LaSi deposited on a-HfO2
functional: r²SCAN with HSE06 band edges
remark: a learned potential made the glass; doubtful
Schottky barrier Φ_p: 4.50 eV

Mg deposited on a-HfSiO4
functional: r²SCAN with HSE06 band edges
remark: a learned potential made the glass; doubtful
Schottky barrier Φ_p: 5.16 eV